Simulation summary

When Co1 Zn2 (Cmcm) is calculated with r²SCAN, the average QTAIM atomic volume of Co is 12.8 Å³ and the average QTAIM atomic volume of Zn is 12.2 Å³.
When HfZr2 (Pnma) is calculated with r²SCAN, the average QTAIM atomic volume of Hf is 26.3 Å³ and the average QTAIM atomic volume of Zr is 21.5 Å³.
When Ca2MnTe3 (Cmcm) is calculated with r2SCAN+rVV10, the average QTAIM atomic volume of Ca is 15.1 Å³, the average QTAIM atomic volume of Mn is 15.8 Å³ and the average QTAIM atomic volume of Te is 45.7 Å³.
When As1 N1 V2 (P63/mmc) is calculated with r²SCAN, the average QTAIM atomic volume of V is 8.9 Å³, the average QTAIM atomic volume of As is 19.4 Å³ and the average QTAIM atomic volume of N is 10.5 Å³.
We ran r²SCAN on As4 La3 Pt4 (Immm) and found that its average QTAIM atomic volume of La is 21.3 Å³, its average QTAIM atomic volume of Pt is 22.8 Å³ and its average QTAIM atomic volume of As is 20.1 Å³.
We ran r²SCAN on Li1 N1 Pa1 Se1 (R-3m) and found that its average QTAIM atomic volume of Li is 3.5 Å³, its average QTAIM atomic volume of Pa is 19.3 Å³, its average QTAIM atomic volume of N is 13.5 Å³ and its average QTAIM atomic volume of Se is 35.1 Å³.
We ran r²SCAN on B4 Co2 La2 Rh3 (Fmmm) and found that its average QTAIM atomic volume of La is 19.1 Å³, its average QTAIM atomic volume of Co is 11.6 Å³, its average QTAIM atomic volume of Rh is 16.0 Å³ and its average QTAIM atomic volume of B is 9.2 Å³.
We ran r²SCAN on double half-Heusler Ti2FeNiSb2 (I-42d) and found that its average QTAIM atomic volume of Ti is 10.9 Å³, its average QTAIM atomic volume of Fe is 15.3 Å³, its average QTAIM atomic volume of Ni is 15.6 Å³ and its average QTAIM atomic volume of Sb is 24.4 Å³.
We ran r²SCAN on Ag5Au3S4 (P1) and found that its average QTAIM atomic volume of Ag is 20.5 Å³, its average QTAIM atomic volume of Au is 26.4 Å³ and its average QTAIM atomic volume of S is 22.5 Å³.
We ran r²SCAN on Ni2 P2 Tm1 (I4/mmm) and found that its average QTAIM atomic volume of Tm is 13.8 Å³, its average QTAIM atomic volume of Ni is 11.2 Å³ and its average QTAIM atomic volume of P is 15.8 Å³.
When Ba3 S9 Sn1 U2 (P-3m1) is calculated with r2SCAN+rVV10, the average QTAIM atomic volume of Ba is 29.7 Å³, the average QTAIM atomic volume of U is 17.9 Å³, the average QTAIM atomic volume of Sn is 15.5 Å³ and the average QTAIM atomic volume of S is 30.4 Å³.
We ran r²SCAN on ordered Sc7Hf0.5Ti0.5 (Amm2) and found that its average QTAIM atomic volume of Sc is 20.3 Å³, its average QTAIM atomic volume of Hf is 48.9 Å³ and its average QTAIM atomic volume of Ti is 34.6 Å³.
We ran r2SCAN+rVV10 on Mg1 Mn1 Te2 (P-4m2) and found that its average QTAIM atomic volume of Mg is 7.6 Å³, its average QTAIM atomic volume of Mn is 17.3 Å³ and its average QTAIM atomic volume of Te is 51.8 Å³.
When Pd1 Sn3 Y1 (I4mm) is calculated with r²SCAN, the average QTAIM atomic volume of Y is 20.0 Å³, the average QTAIM atomic volume of Pd is 23.4 Å³ and the average QTAIM atomic volume of Sn is 27.5 Å³.
When Fe3 Ir2 Ni1 (Cmmm) is calculated with r²SCAN, the average QTAIM atomic volume of Fe is 9.9 Å³, the average QTAIM atomic volume of Ni is 11.5 Å³ and the average QTAIM atomic volume of Ir is 17.5 Å³.
We ran r2SCAN+rVV10 on I1 Lu1 S1 (Pmmn) and found that its average QTAIM atomic volume of Lu is 14.2 Å³, its average QTAIM atomic volume of S is 30.9 Å³ and its average QTAIM atomic volume of I is 51.2 Å³.